Simulation summary

| Crystal | Symmetry | System | Theory | Remark | Highest optical phonon frequency at Γ [cm-1] |
|---|---|---|---|---|---|
| Pd2Ni5 | #12 | - | MEAM (force field) | without LO-TO splitting | 259 |
| PdNi3 | #47 | - | SevenNet-0 (machine-learned potential) | without LO-TO splitting | 267 |
| NbSiC2 | #156 | - | SevenNet-l3i5 (machine-learned potential) | without LO-TO splitting | 707 |
| Ba2PbAs2 | #36 | - | MACE-MPA-0 (machine-learned potential) | without LO-TO splitting | 144 |
| CoNi4Al5 | P4/mmm | - | SevenNet-0 (machine-learned potential) | without LO-TO splitting | 313 |
| InAlSe3 | #161 | - | GGA-PBEsol | without LO-TO splitting | 289 |
| ordered Ta0.5Nb0.5P | #7 | - | GGA-PBEsol | without LO-TO splitting | 418 |
| AgCuAl3 | #156 | - | EAM (force field) | without LO-TO splitting | 288 |
| AuIn4 | #68 | - | SevenNet-0 (machine-learned potential) | without LO-TO splitting | 108 |
| ordered CdS0.4Se0.4Te0.2 | #119 | - | GGA-PBEsol | without LO-TO splitting | 266 |
| ordered CsAuBr1.5Cl1.5 | #42 | - | GGA-PBE | without LO-TO splitting | 316 |
| Fe2CoNi | Pmmm | - | SevenNet-l3i5 (machine-learned potential) | without LO-TO splitting | 228 |
| ordered NbAs0.5P0.5 | #44 | - | SevenNet-l3i5 (machine-learned potential) | without LO-TO splitting | 332 |
| ordered Sn0.5Ge0.5S0.5Se0.5 | #26 | - | LDA | without LO-TO splitting | 270 |
| TaVN2 | #187 | - | SevenNet-0 (machine-learned potential) | without LO-TO splitting | 494 |
| In3Sn2 | #12 | - | PET-OMAD-S (machine-learned potential) | doubtful: it relaxed to a cell whose proportions differ from the given one's by over 8%; without LO-TO splitting | 98 |
| CoCuGe2 | Pmn21 | - | PET-OMat-S (machine-learned potential) | without LO-TO splitting | 256 |
| TiSiC2 | #160 | - | PET-MAD-S 1.6 (machine-learned potential) | without LO-TO splitting | 781 |
| AgCuAl | #44 | - | PET-MAD-S 1.6 (machine-learned potential) | doubtful; without LO-TO splitting | 261 |
| ordered Hg0.5Zn0.5Se | #156 | - | GGA-PBEsol | without LO-TO splitting | 207 |
| Al5P4As | R3m | - | GGA-PBE | without LO-TO splitting | 459 |
| C | #166 | sheet, 1L nanosheet | optB86b-vdW | doubtful: differences from other cells or methods may come from unequal k-meshes, smearings or other settings; without LO-TO splitting | 1565 |
| Pt2InAs | #31 | - | MACE-MPA-0 (machine-learned potential) | without LO-TO splitting | 206 |
| SnPtS4 | #10 | - | PET-OMat-S+D3(BJ) (machine-learned potential) | without LO-TO splitting | 336 |
| ordered Sn0.5Ge0.5S0.5Te0.5 | #160 | - | GGA-PBEsol | without LO-TO splitting | 194 |
| InGaSbBi | #160 | - | GGA-PBEsol | without LO-TO splitting | 194 |
| CoCu | #164 | - | SevenNet-l3i5 (machine-learned potential) | without LO-TO splitting | 355 |
| RuC2 | Pmmn | - | PET-MAD-S 1.6 (machine-learned potential) | without LO-TO splitting | 1410 |
| Ti2NbCN2 | #44 | - | MACE-MPA-0 (machine-learned potential) | without LO-TO splitting | 626 |
| TiCrH | #38 | - | GGA-PBE | without LO-TO splitting | 1728 |
| Ag2HgSiTe4 | I-42m | - | MACE-MPA-0 (machine-learned potential) | without LO-TO splitting | 295 |
| ordered Hf0.5Zr0.5N | #12 | - | PET-OMAD-S (machine-learned potential) | without LO-TO splitting | 549 |